| crystal | system | theory | remark | adsorption energy of the intact molecule, negative when bound [eV] |
|---|---|---|---|---|
| clean molybdenum (110) surface | Mo(CO)6 adsorbed, cell footprint 1.12 nm² | RPBE//r2SCAN+rVV10 | not checked against measurements; the adsorbed molecule has a nearly broken bond | -2.22 |
| noncrystalline SiO<sub>2</sub> with a surface Si-CH<sub>3</sub> concentration of 4.1 per nm² | RuO4 adsorbed, cell footprint 1.45 nm² | rev-vdW-DF2//r2SCAN+rVV10 | not checked against measurements; a lower, reacted state exists; one patch of a glass that a learned potential made; the slab may have a lower form | -0.43 |
| clean copper (111) surface | N,N-dimethylaniline adsorbed, cell footprint 0.88 nm² | r2SCAN+rVV10 | - | -1.32 |
| amorphous Si3N4 with 4.3 NH2 and 4.3 NH per nm² | HfCl4 adsorbed, 1.16 nm² cell | optB88-vdW//r2SCAN+rVV10 | not checked against measurements; one patch of a glass that a learned potential made; the slab has a lower form | -2.03 |
| amorphous Al<sub>2</sub>O<sub>3</sub> with 7.2 OH per 100 Å² of surface | MoO2Cl2 adsorbed on a full inhibitor layer of 1,3-diisopropylimidazol-2-ylidene (bound by IiPr → IiPr*; 0.9 per nm²), cell footprint 1.11 nm² | ωB97M-V//r2SCAN+rVV10 | not checked against measurements; one patch of a glass that a learned potential made; the slab has a lower form | -1.73 |
| clean tungsten (110) surface | tetrakis(dimethylamido)hafnium adsorbed on a full inhibitor layer of methoxytrimethylsilane (bound by SiMe3(OMe) → SiC4H11O* + ½ H2; 2.7 per nm²), cell footprint 1.48 nm² | r2SCAN+rVV10 | not checked against measurements | -0.66 |
| NH-terminated TiN(111) (a full NH monolayer on the sites of the next N layer) | tetrakis(dimethylamido)hafnium adsorbed, cell footprint 0.93 nm² | optB88-vdW//r2SCAN+rVV10 | not checked against measurements | -1.11 |
| Cu2O(100) with 5.6 bridging OH per nm² (a model of copper's native oxide), carrying the product of Ru(EtCp)2 → C14H17Ru* + H* (by C-H scission, and then H2O leaves to the gas, taking the surface's OH with it) | H2 adsorbed, cell footprint 1.43 nm² | optB88-vdW//r2SCAN+rVV10 | not checked against measurements; the precursor's own reaction is doubtful; the reference surface relaxed to a lower form | -0.13 |
| amorphous HfO<sub>2</sub> with 6.7 OH per 100 Å² of surface | AsH3 adsorbed, cell footprint 1.19 nm² | rev-vdW-DF2//r2SCAN+rVV10 | not checked against measurements; one patch of a glass that a learned potential made | -0.43 |
| amorphous Ta<sub>2</sub>O<sub>5</sub> with 4.7 OH per 100 Å² of surface | Hf(NO3)4 adsorbed, cell footprint 1.27 nm² | r2SCAN+rVV10 | not checked against measurements; one patch of a glass that a learned potential made; the slab has a lower form | -2.49 |
| bare Ru(0001) | butanethiol adsorbed, 1.01 nm² cell | r2SCAN+rVV10 | - | -2.08 |
| disordered RuO2 layer on Ru(0001), with 3.8 OH per nm² (a model of ruthenium's native oxide) | TiCl4 adsorbed, 1.57 nm² cell | r2SCAN+rVV10 | not checked against measurements; a structure isn't fully relaxed; one patch of a glass that a learned potential made; the reference surface relaxed to a lower form | -2.20 |